Relaxed structures from a DFT study of a free-standing 1 nm diameter [111] nanowire of ScAl (Pm-3m); 24 atoms per repeat

They can include metastable forms, forms that only their symmetry keeps from distorting, and reference structures, such as a clean host or a free molecule. Many lattices were held, and may come from another functional.

A wire (12 Al and 12 Sc atoms), relaxed in PBEsol:
24
Lattice="5.843 0 0 0 19.4 0 0 -9.7 16.8009" pbc="T F F"
Al 1.281 3.617 4.577
Al 4.412 6.089 4.589
Sc 4.265 3.193 4.697
Sc 1.443 6.514 4.729
Al 5.749 4.85 6.509
Sc 2.85 4.821 6.79
Sc 5.136 7.73 6.798
Sc 0.648 2.082 6.877
Al 3.509 1.905 7.196
Al 2.278 7.837 7.153
Sc 0.865 6.028 8.919
Sc 4.929 3.682 9.113
Al 3.769 6.321 9.086
Sc 2.074 0.538 9.217
Al 5.059 0.805 9.203
Al 2.055 3.444 9.29
Al 0.633 8.849 9.29
Sc 3.57 9.158 9.277
Al 3.505 2.023 11.121
Al 2.194 7.371 11.134
Sc 0.626 2.233 11.432
Sc 5.05 7.494 11.374
Al 0.606 5.013 11.589
Sc 3.494 4.805 11.65

A wire (12 Al and 12 Sc atoms), relaxed in PBEsol:
24
Lattice="5.843 0 0 0 19.4 0 0 -9.7 16.8009" pbc="T F F"
Sc 4.891 3.361 4.462
Sc 0.952 6.339 4.462
Al 1.922 3.657 4.635
Al 3.921 6.044 4.635
Al 0 4.85 6.641
Sc 0.974 2.004 6.757
Al 3.895 2.051 6.785
Al 1.948 7.648 6.785
Sc 4.869 7.696 6.757
Sc 2.921 4.85 7.021
Sc 2.9 0.695 9.08
Sc 4.869 3.656 9.09
Sc 0.974 6.045 9.09
Sc 2.943 9.006 9.08
Al 0.025 0.992 9.25
Al 5.818 8.708 9.25
Al 1.948 3.326 9.28
Al 3.895 6.373 9.28
Al 3.87 2.185 11.317
Al 1.973 7.515 11.317
Al 0 4.85 11.632
Sc 0.995 2.184 11.659
Sc 2.921 4.85 11.687
Sc 4.848 7.517 11.66

A wire (12 Al and 12 Sc atoms), relaxed in r2SCAN:
24
Lattice="5.843 0 0 0 19.4 0 0 -9.7 16.8009" pbc="T F F"
Al 1.172 3.656 4.499
Al 4.415 6.032 4.51
Sc 4.166 3.138 4.638
Sc 1.423 6.559 4.7
Al 5.692 4.827 6.467
Sc 0.726 2.083 6.846
Sc 2.785 4.815 6.76
Sc 5.042 7.698 6.755
Al 3.581 1.908 7.226
Al 2.202 7.9 7.157
Sc 0.784 6.063 8.914
Sc 4.993 3.662 9.148
Al 3.684 6.273 9.11
Sc 2.129 0.515 9.23
Al 5.111 0.774 9.201
Al 2.125 3.496 9.344
Al 0.641 8.901 9.316
Sc 3.549 9.175 9.281
Al 3.565 2 11.134
Al 2.203 7.361 11.145
Sc 5.059 7.504 11.378
Sc 0.688 2.25 11.503
Al 0.692 5.034 11.623
Sc 3.571 4.777 11.726

A wire (12 Al and 12 Sc atoms, net moment 3.8 μB), relaxed in r2SCAN:
24
Lattice="5.843 0 0 0 19.4 0 0 -9.7 16.8009" pbc="T F F"
Al 1.131 3.672 4.48
Al 4.425 6.015 4.503
Sc 4.126 3.134 4.626
Sc 1.425 6.565 4.675
Al 5.684 4.831 6.472
Sc 0.735 2.078 6.847
Sc 2.775 4.82 6.757
Sc 5.069 7.7 6.762
Al 3.601 1.942 7.233
Al 2.23 7.851 7.175
Sc 0.797 6.048 8.942
Al 3.689 6.289 9.105
Sc 2.14 0.5 9.233
Al 5.157 0.803 9.195
Sc 4.998 3.666 9.157
Al 0.61 8.885 9.247
Al 2.132 3.474 9.335
Sc 3.557 9.195 9.291
Al 3.593 1.993 11.135
Al 2.177 7.366 11.149
Sc 5.054 7.518 11.409
Sc 0.7 2.227 11.509
Sc 3.533 4.786 11.714
Al 0.661 5.041 11.659
